Simulation summary

Within DFT-PBEsol, Pt$_{4}$Au$_{3}$Sn (I4/mmm) is found to have a computed electronic band gap of 0.00 eV.
GeCl$_{3}$ (R-3) (at 4 GPa) was studied in PBEsol0, where its computed electronic band gap equals 5.63 eV.
Within B1WC, TiSn$_{3}$S$_{7}$Se (R3m) (uniaxially strained by -2% along [0001]) is found to have a computed electronic band gap of 1.28 eV.
Within DFT-PBEsol, Sc3FeSn (Pm-3m) is found to have a computed electronic band gap of 0.00 eV.
Ti$_{2}$RuAl$_{2}$ (R3m) was studied in DFT-PBEsol, where its computed electronic band gap equals 0.00 eV.
Within HISS, Ni$_{5}$IrGe$_{3}$ (Amm2) is found to have a computed electronic band gap of 0.00 eV.
Hf$_{7}$AlC$_{2}$N$_{2}$ (Pmm2) (ε$_{biax}$ = +1.5% in the (001) plane) was studied in DFT-PBEsol, where its computed electronic band gap equals 0.00 eV.
Within DFT-HSE06, Pb$_{5}$C$_{2}$Ge$_{3}$ (R3m) is found to have a computed electronic band gap of 0.00 eV.
V10CuAu (C2/m) (+1.5% shear strain between [010] and [100]) was studied in WC, where its computed electronic band gap equals 0.00 eV.
Sc$_{2}$TiO (P6$_{3}$/mmc) (ε$_{biax}$ = -1% in the (0001) plane) was studied in rev-vdW-DF2+U, where its computed electronic band gap equals 0.00 eV.
SrCu$_{2}$GeSe$_{4}$ (P3$_{2}$21) (lattice parameters set to SrCu$_{2}$GeS$_{4}$ values) was studied in DFT-HSE06, where its computed electronic band gap equals 1.90 eV.
Within DFT-HSE06, Ba2MgBi2 (Cmc21) (-2.4% uniaxial strain along [010], other dimensions held) is found to have a computed electronic band gap of 0.98 eV.